{"compound": "AgPt2Se4", "space_group": "P2/m, #10", "method": "DFT (r2SCAN)", "mass density [g/cm^3]": 8.64, "energy above the convex hull of competing phases [meV/atom]": 19, "energy of cohesion [eV per atom]": 3.84}
{"compound": "Ir4Pb2Y3", "space_group": "I4/mmm, #139", "method": "DFT (r2SCAN)", "mass density [g/cm^3]": 12.49, "energy above the convex hull of competing phases [meV/atom]": 258, "energy of cohesion [eV per atom]": 5.66, "density of states at the Fermi level [per eV per atom]": 0.52}
{"compound": "FNbO7Ta2", "space_group": "Cmmm, #65", "method": "DFT (r2SCAN)", "mass density [g/cm^3]": 6.23, "energy above the convex hull of competing phases [meV/atom]": 71, "energy of cohesion [eV per atom]": 6.91}
{"compound": "Ba2NiNbO6", "space_group": "R3m", "method": "r2SCAN+U", "mass density [g/cm^3]": 6.52, "energy above the convex hull of competing phases [meV/atom]": 23, "density of states at the Fermi level [per eV per atom]": 0.03}